r²SCAN run on YAuIn₂ intermetallic in I4/mmm, #139 finished: bare plasma frequency ωpl = 5.04 eV, √⟨v_F²⟩ = 8.65 ×10⁵ m/s, electrical resistivity times electron MFP = 17.3 ×10⁻¹⁶ Ω m², ωp,min = 3.97 eV, largest principal value of ωp = 5.49 eV, best-axis ρλ = 14.7 ×10⁻¹⁶ Ω m²
r²SCAN run on CaLa₃Cu₂ intermetallic in Pmc2₁, #26 finished: bare plasma frequency ωpl = 2.47 eV, √⟨v_F²⟩ = 2.61 ×10⁵ m/s, electrical resistivity times electron MFP = 22.6 ×10⁻¹⁶ Ω m², ωp,min = 2.07 eV, largest principal value of ωp = 2.72 eV, best-axis ρλ = 18.8 ×10⁻¹⁶ Ω m²